First-principles data

pilsenite (Bi4Te3), (10-14) surface plane, outermost layer a half layer of Te, subsurface Bi / r²SCAN+rVV10 / workfunction: 4.38 eV
LaGaOS2 [Pbcm], S-site F, 4d site at (0.34, 0.51, 0.25) / r²SCAN with HSE06 band edges / emission linewidth at 300 K for hole capture by the -1 charge state: 0.56 eV
InGaZnO4 [P2/m], O-site N next to In-site Sn, compositionally ordered alloy / DFT-HSE06 (remark: N_O–Sn_In(+5) may not be converged) / total magnetization for charge state q = +5: 1 μB
MgGaMoO4(110) [Imma], outermost layer a half layer of Ga, subsurface MgMoO4 / r²SCAN+U / average surface energy: 1.62 J m⁻² / filled surface-state level above E_v: 0.58 eV / surface LUMO depth below the bulk conduction band minimum: 0.98 eV / directionally averaged mean tensile surface stress f: 0.8 N/m